Compound; Case; Method; Remark; Bader charge on H [e]; Rough estimate of the partial volume of hydrogen [Å3]; Displacement of the most displaced host atom (Ti) [Å]
excess hydrogen atom in a-TiN; single cell, lowest-energy site, Ti neighbors at 1.91, 1.93, 2.02 and 2.02 Å; r²SCAN; a learned potential made the glass; -0.67; 3.0; 1.20